Simulation summary

| crystal | symmetry | system | theory | remark | result |
|---|---|---|---|---|---|
| dissociation of [Y(NH2OH)(H2O)7]³⁺ in water into [Y(NH2O)(H2O)6]²⁺, H2O and H⁺ | - | ligand, in any protonation state: hydroxylamine | ωB97M-V/SMD//B3LYP-D4 with 12 explicit outer waters plus a DLPNO-CCSD(T) correction found without them | the same calculation in ωB97M-V/SMD missed its lab check; the method's mean absolute error on like measurements is 1.9 log units | pKa at 25 °C 7.1 |
| H2O2 adsorbed on bare GaAs(110) | - | coverage 0.74 per nm², intact | r²SCAN+rVV10 | this method missed its lab check; at best metastable, as a reacted form is lower in r2SCAN+rVV10 | adsorption energy (negative if bound) -0.92 eV |
| alpha-quartz silica | P3_221 | complex formed by an Al-on-Si substitution and a Sn-on-Si substitution, charge +1, spin 1, about C1 symmetry, nucleus: O with 1 Si at 1.61 Å and 1 Al at 1.67 Å, 2.83 Å from the atom with the most spin | hybrid DFT (HSE06) | HSE06, which gave the structure, may spread the hole too far | principal ¹⁷O hyperfine value (smallest in size) 1.91 MHz; principal ¹⁷O hyperfine value (middle in size) 5.59 MHz; principal ¹⁷O hyperfine value (largest in size) -17.9 MHz; core-polarization part of the isotropic ¹⁷O hyperfine coupling 7.58 MHz |
| Au atom dissolved interstitially in amorphous HfSiO4 | - | EF at midgap | r²SCAN+rVV10 on r²SCAN geometries | not checked against measurements; a learned potential made the glass | most stable charge state 1 e |
| amorphous InGaZnO4 (cooled at 270 K/ps) | - | O atom (bonded to 1 In, 1 Ga and 1 Zn; to 1 In, 1 Ga and 2 Zn without the defect; 3.72 Å from the defect) at interstitial H (charge +1; as a hydroxyl; nearest metals Zn at 2.3 Å, Zn at 2.5 Å, Ga at 2.7 Å, Ga at 3.0 Å and In at 3.0 Å) | DFT (r2SCAN) | not checked against measurements; a learned potential made the glass; without the cell's charged background, about 0.2 eV higher per unit of positive charge; with the core hole its sign may differ | initial-state O 1s binding-energy shift (relative to its element's mean in the defect-free film) -0.10 eV; initial-state O 1s binding-energy shift (relative to the same atom without the defect) -0.04 eV |
| amorphous InGaZnO_x (In/Ga/Zn molar ratio 2/3/1) | - | In atom (bonded to 5 O; to 6 O without the defect; 2.51 Å from the defect) at an O vacancy (charge 0; the missing O was bonded to 2 In and 1 Ga; nearest metals Ga at 1.5 Å, In at 1.7 Å, In at 2.5 Å, Ga at 2.8 Å and Zn at 3.1 Å) | LAK on r²SCAN geometries | such values missed their lab check, which had only other elements; a learned potential made the glass | quadrupole coupling C_Q of ¹¹⁵In 207 MHz |
| SrF2 surface with (111) orientation | - | reaction SrI* + F* + HI(g) → SrI2* + HF(g) at a top Sr atom (originally bonded to 7 F), simulation cell with a 1.29 nm² cross-section parallel to the surface | rev-vdW-DF2//r²SCAN+rVV10 | not checked against measurements; a state may be metastable | reaction energy of the ligand's uptake 0.09 eV |
| acetylacetone (enol) adsorbed on fluorinated α-Al2O3(0001), with 5.1 terminal F and 5.1 bridging F per nm² | - | molecular adsorbate, areal density 0.73 nm⁻² | r²SCAN+rVV10 | a bond of the surface opens | shortest bond from adsorbate O to surface Al 1.84 Å |